Simulation summary

1. NbH (Cmme): r²SCAN density 7.47 g/cm³, energy above competing phases 72 meV/atom, cohesive energy 4.59 eV/atom, states at Fermi level 0.21 per eV per atom [measured: NbH (phase not stated): density = 7.6 g/cm³]
2. AuSbBr4 (C2): r²SCAN density 4.96 g/cm³, energy above competing phases 47 meV/atom, cohesive energy 2.35 eV/atom
3. KLiZnSe2 (I-4m2): r²SCAN density 3.85 g/cm³, energy above competing phases -29 meV/atom, cohesive energy 3.04 eV/atom
4. PdTlSb (P2_13): r²SCAN density 9.66 g/cm³, energy above competing phases 128 meV/atom, cohesive energy 3.07 eV/atom, states at Fermi level 0.67 per eV per atom
5. Ag2Se (Cmcm): r2SCAN+rVV10 density 8.02 g/cm³, cohesive energy 3.11 eV/atom [measured: Ag2Se (P212121): density = 8 g/cm³, cohesive energy = 2.91 eV per atom (heats of formation)]
6. Na5(HPO4)(PO4) (Pm): r²SCAN density 2.49 g/cm³, cohesive energy 4.55 eV/atom
7. cubic Cs2SnBr6: r2SCAN+rVV10 density 4.58 g/cm³, energy above competing phases -88 meV/atom, cohesive energy 3.01 eV/atom
8. Cu4Zn3Ge (Im-3m): r²SCAN density 8.50 g/cm³, cohesive energy 3.00 eV/atom, states at Fermi level 0.215 per eV per atom
9. NaTaWS4 (Pmma): r²SCAN density 6.31 g/cm³, energy above competing phases -6 meV/atom, cohesive energy 5.33 eV/atom
10. CaInCl3 (R-3): r2SCAN+rVV10 density 2.78 g/cm³, energy above competing phases 54 meV/atom, cohesive energy 3.79 eV/atom
11. Rb3TaS4 (Pnma): r2SCAN+rVV10 density 3.72 g/cm³, energy above competing phases -209 meV/atom, cohesive energy 4.37 eV/atom
12. Tl2SrO2 (R-3m): optB86b-vdW density 8.43 g/cm³
13. Ti4ZnInC2 (P-6m2): r²SCAN density 5.68 g/cm³, energy above competing phases 33 meV/atom, states at Fermi level 0.49 per eV per atom
14. SrAs2O6 (P-31m): r²SCAN density 4.93 g/cm³, energy above competing phases -93 meV/atom, cohesive energy 4.66 eV/atom
15. RbTaOCl4 (P2/c): r2SCAN+rVV10 density 4.15 g/cm³, energy above competing phases 13 meV/atom, cohesive energy 4.66 eV/atom
16. Cu3S2 (P-421m): GGA-PBEsol density 5.69 g/cm³, states at Fermi level 1.17 per eV per atom
17. RuIrO4 (Cmmm): r²SCAN density 9.39 g/cm³, energy above competing phases -4 meV/atom, cohesive energy 5.21 eV/atom, states at Fermi level 0.35 per eV per atom
18. Rb2Tl3InCr6O24 (Cm): r2SCAN+rVV10 density 4.56 g/cm³, energy above competing phases 6 meV/atom, cohesive energy 4.57 eV/atom
19. NdV2O6(IO3) (Pbcm): r²SCAN density 4.68 g/cm³, energy above competing phases -1 meV/atom
20. Sr2CuSbI2 (R3m): r2SCAN+rVV10 density 4.91 g/cm³, energy above competing phases 22 meV/atom, cohesive energy 3.65 eV/atom
21. CrB-type HfAl: r²SCAN density 9.08 g/cm³, energy above competing phases 13 meV/atom, states at Fermi level 0.52 per eV per atom [measured: density = 9.042 g/cm³ (X-ray)]
22. Ca3Pd2PtP3 (P-62m): r²SCAN density 5.76 g/cm³, energy above competing phases 12 meV/atom, cohesive energy 4.54 eV/atom, states at Fermi level 0.43 per eV per atom
23. TiNb2Cd (Cmm2): r2SCAN+rVV10 density 7.93 g/cm³, cohesive energy 4.94 eV/atom, states at Fermi level 0.737 per eV per atom
24. ScZnSn (P6_3/mmc): r²SCAN density 6.16 g/cm³, energy above competing phases -19 meV/atom, cohesive energy 3.43 eV/atom, states at Fermi level 0.18 per eV per atom